DFT results

Task: estimate the r²SCAN with a full core hole result for an O atom (neighbours Ga at 1.87 Å (which has 4 O), Zn at 1.90 Å (3 O), Zn at 1.99 Å (4 O), In at 2.36 Å (5 O); 2.94 Å from the defect) at an O vacancy (charge +2; the missing O was bonded to 1 Ga and 2 Zn; nearest metals Zn at 2.6 Å, Zn at 2.8 Å, Zn at 2.9 Å, Ga at 2.9 Å and Ga at 3.5 Å) in InGaZnO4 with an amorphous structure (1 eV broadening, energy scale calibrated to ZnO's measured peak) (remark: such values missed their lab check; a learned potential made the glass).
Answer: photon energy at which the O K-edge absorption cross section first reaches 0.25 Mb 532.48 eV, center of gravity of the O K-edge absorption from 528 to 548 eV 538.61 eV, O K-edge NEXAFS peak position (1st of 3) 534.1 eV, O K-edge XAS peak position (peak 2 of 3) 539.2 eV and energy of the 3rd of 3 absorption maxima at the oxygen K edge 541.4 eV